Co3 O7 P1 (space group #160)
functional: SevenNet-0 (machine-learned potential)
remark: not the ground state
C44: 14.64 GPa
ν (Hill average): 0.371
longitudinal sound velocity vl (polycrystalline): 4.705 km s⁻¹
isotropic aggregate VS: 2.133 km s⁻¹
Debye temperature ΘD from the average sound velocity: 315.3 K

Hg1 Pb4 Te5 (space group #139)
functional: GFN1-xTB (tight binding)
C44: 14.55 GPa
ν (Hill average): 0.285

CsAgF4 (space group P4/mmm)
functional: SevenNet-0 (machine-learned potential)
C44: 5.04 GPa
ν (Hill average): 0.354
longitudinal sound velocity vl (polycrystalline): 3.523 km s⁻¹
isotropic aggregate VS: 1.674 km s⁻¹
Debye temperature ΘD from the average sound velocity: 207.2 K

Au1 Fe1 Pd2 (space group #166)
functional: EAM (force field)
C44: 39.58 GPa
ν (Hill average): 0.381
longitudinal sound velocity vl (polycrystalline): 4.198 km s⁻¹
isotropic aggregate VS: 1.840 km s⁻¹
Debye temperature ΘD from the average sound velocity: 253.0 K

LaHgSbS (space group R-3m)
functional: MACE-MPA-0 (machine-learned potential)
C44: 8.28 GPa
ν (Hill average): 0.391
longitudinal sound velocity vl (polycrystalline): 3.086 km s⁻¹
isotropic aggregate VS: 1.308 km s⁻¹
Debye temperature ΘD from the average sound velocity: 143.4 K

Cu4 Ni1 S5 (space group #82)
functional: MACE-MPA-0 (machine-learned potential)
C44: 32.58 GPa
ν (Hill average): 0.371
longitudinal sound velocity vl (polycrystalline): 4.814 km s⁻¹
isotropic aggregate VS: 2.183 km s⁻¹
Debye temperature ΘD from the average sound velocity: 281.3 K

As2 Cd2 Sr1 (space group #164)
functional: MACE-MPA-0 (machine-learned potential)
C44: 22.94 GPa
ν (Hill average): 0.276
longitudinal sound velocity vl (polycrystalline): 3.766 km s⁻¹
isotropic aggregate VS: 2.094 km s⁻¹
Debye temperature ΘD from the average sound velocity: 233.0 K

Ge4 S1 Se2 Te1 (space group #123)
functional: DFT (PBEsol)
C44: 19.78 GPa
ν (Hill average): 0.239
longitudinal sound velocity vl (polycrystalline): 4.527 km s⁻¹
isotropic aggregate VS: 2.650 km s⁻¹
Debye temperature ΘD from the average sound velocity: 312.0 K

InGa3Sb2As2 (space group R3m), at 8 GPa
functional: DFT (r2SCAN)
C44: 30.43 GPa
ν (Hill average): 0.326
longitudinal sound velocity vl (polycrystalline): 4.820 km s⁻¹
isotropic aggregate VS: 2.448 km s⁻¹
Debye temperature ΘD from the average sound velocity: 281.4 K

Ag2 Si3 (space group #164)
functional: PET-OMAD-S (machine-learned potential)
C44: 21.72 GPa
ν (Hill average): 0.374
longitudinal sound velocity vl (polycrystalline): 4.593 km s⁻¹
isotropic aggregate VS: 2.058 km s⁻¹
Debye temperature ΘD from the average sound velocity: 264.9 K

PdNi3 (space group I4/mmm)
functional: PET-OMat-S (machine-learned potential)
C44: 104.2 GPa
ν (Hill average): 0.319
longitudinal sound velocity vl (polycrystalline): 5.452 km s⁻¹
isotropic aggregate VS: 2.810 km s⁻¹
Debye temperature ΘD from the average sound velocity: 409.2 K

Cu1 Pd1 Sn4 (space group #123)
functional: PET-OMAD-S (machine-learned potential)
C44: 11.71 GPa
ν (Hill average): 0.405
longitudinal sound velocity vl (polycrystalline): 3.514 km s⁻¹
isotropic aggregate VS: 1.406 km s⁻¹
Debye temperature ΘD from the average sound velocity: 169.2 K

Nb1 Rh5 V4 (space group #123)
functional: MACE-MPA-0 (machine-learned potential)
C44: 93.58 GPa
ν (Hill average): 0.319
longitudinal sound velocity vl (polycrystalline): 5.962 km s⁻¹
isotropic aggregate VS: 3.073 km s⁻¹
Debye temperature ΘD from the average sound velocity: 423.3 K

Co1 Cu1 In8 Ni2 (space group #89)
functional: PET-OMat-S (machine-learned potential)
C44: 19.30 GPa
ν (Hill average): 0.354
longitudinal sound velocity vl (polycrystalline): 3.252 km s⁻¹
isotropic aggregate VS: 1.545 km s⁻¹
Debye temperature ΘD from the average sound velocity: 193.0 K

Cu2 Mg1 Nb1 (space group #225)
functional: DFT (LDA)
C44: 106.9 GPa
ν (Hill average): 0.306
longitudinal sound velocity vl (polycrystalline): 5.889 km s⁻¹
isotropic aggregate VS: 3.111 km s⁻¹
Debye temperature ΘD from the average sound velocity: 429.5 K

Ir6 Mn1 Ti1 (space group #187)
functional: SevenNet-0 (machine-learned potential)
C44: 49.92 GPa
ν (Hill average): 0.397
longitudinal sound velocity vl (polycrystalline): 4.308 km s⁻¹
isotropic aggregate VS: 1.779 km s⁻¹
Debye temperature ΘD from the average sound velocity: 247.1 K